Within r²SCAN+rVV10, tetragonal CsAmTe₄ (No. 125) is found to have a magnitude of the Am spin magnetic moment with spin-orbit coupling of 6.14 μB.